DFT results

formula	space group	case	functional	remark	result
Cs₂SnBr₄I₂	I4/mmm	-	LDA	-	volume per atom 35.4 Å³ per atom
Mo2Co	I4/mcm	-	EAM (force field)	-	Hill-averaged shear modulus G_H 126.9 GPa; isotropic Young's modulus in the Voigt–Reuss–Hill (VRH) scheme 326.1 GPa; single-crystal elastic constant C11 415.5 GPa; single-crystal elastic constant C12 192.5 GPa; single-crystal elastic constant C13 169.6 GPa; single-crystal elastic constant C33 380.1 GPa
ordered Sn₀.₁₂₅Si₀.₃₇₅Ge₀.₅	P4̄3m	-	GFN1-xTB (tight binding)	-	volume per atom 24.1 Å³ per atom
AgLiMgO2	C2/m	on the lattice of KLiMgO2	PBEsol	-	calculated band-gap energy 0.00 eV
MgSc₂Ga	P4/mmm	-	r²SCAN	-	DOS within ~0.2 eV of E_F 0.815 states/eV per atom; avg. Fermi velocity v_F 2.982 10⁵ m/s; isotropically averaged Drude plasma energy 3.613 eV; unscreened plasma energy in the basal plane 3.544 eV; mean ρ_0 × λ over crystal directions 14.73 10⁻¹⁶ Ω m²; resistivity–mean free path product in the basal plane 16.98 10⁻¹⁶ Ω m²
Fe₂BiSbO₈	Immm	uniaxial strain ε = +2.4% along [100]	r²SCAN	-	maximum site-projected spin moment 4.048 μ_B; E_strain 5.692 meV/atom; uniaxial stress (tension positive) 6.507 GPa
MgSbO₂F	P2₁/m	uniaxial strain ε = -1% along [001]	vdW-DF	-	volume per atom 15.0 Å³ per atom
ZrTiPd	P4/nmm	+1.6% (001) biaxial strain, out-of-plane dimension fixed	HSE06	-	lowest optical phonon frequency at Γ (imaginary shown as negative) 75.33 cm⁻¹
In4P2AsSb	R3m	-	PBEsol	-	formation energy from the elements -0.13 eV atom⁻¹
ScHfP₂	C2/m	-	HSE06	-	DOS within ~0.4 eV of E_F 0.288 states/eV per atom
TaCuGe₂	P4/nmm	-	HSE06	-	DOS within ~0.2 eV of E_F 0.243 states/eV per atom; Hill-averaged shear modulus G_H 84.60 GPa; isotropic Young's modulus in the Voigt–Reuss–Hill (VRH) scheme 215.5 GPa; single-crystal elastic constant C11 259.6 GPa; single-crystal elastic constant C12 130.2 GPa; single-crystal elastic constant C13 107.5 GPa
HfPdZn₂	F4̄3m	-	PBEsol	-	single-crystal elastic constant C44 60.24 GPa; isotropically averaged Drude plasma energy 4.089 eV; mean ρ_0 × λ over crystal directions 15.88 10⁻¹⁶ Ω m²; ν_H 0.413
NbRu2Pt	C2/m	-	r²SCAN	-	unit-cell parameter a 5.546 Å; unit-cell edge length b 5.547 Å; c 3.839 Å; mass per unit volume 13.78 g cm⁻³; avg. NN distance r_NN 2.743 Å; avg. distance from Nb to its 12 NNs 2.754 Å
hcp Ag	P6₃/mmc	biaxially strained by +1% in the (112̄0) plane	PBEsol	without LO-TO splitting	maximum zone-center phonon frequency (no LO-TO splitting) 164 cm⁻¹
W₂Ti₂CuAl₃	P4mm	-	HSE12s+SOC	-	calculated band-gap energy 0.00 eV
LaInSb2Te6	Imm2	-	HISS	-	calculated band-gap energy 0.00 eV